Simulation summary

1L-MoSSe/1L-Mo0.5W0.5S2 by r2SCAN+rVV10 with HSE06 band edges (remark: this method failed a lab check: barrier for holes) → VBM of the bottom layer relative to the top layer -0.451 eV
Fm-3m NbC(100)/Pnma GeS(100) stack by r2SCAN+rVV10 → d_min (film–substrate) 2.79 Å, interface dipole Δ -0.19 eV
P6_3/mmc MnTe(0001)/Cmc2_1 Ag5SbS4(110) stack by r2SCAN+rVV10 → interfacial work of separation 1.13 J/m^2, d_min (film–substrate) 2.50 Å, interface dipole Δ 0.82 eV
Pt(111) on a HfO2(111) (baddeleyite structure) substrate by r2SCAN+rVV10 (remark: this method failed a lab check: a work of adhesion's change between two substrates) → interfacial work of separation 1.23 J/m^2, work of adhesion (capped at twice the metal surface energy) 1.23 J/m^2, wetting angle 115 deg